DFT results

indium gallium oxide (amorphous, 1 In per 1 Ga), 36 Ga atoms, defect-free, melt-quenched sample 7 by r2SCAN with semicore states (remark: such values missed their lab check; a learned potential made the glass) → avg. ⁷¹Ga QCC magnitude (C_Q, all sites) 18.5 MHz, ⁷¹Ga QCC C_Q (mean magnitude over the 25 atoms with oxygen coordination number 4) 18.0 MHz, ⁷¹Ga QCC C_Q (mean magnitude over the 11 atoms with oxygen coordination number 5) 19.5 MHz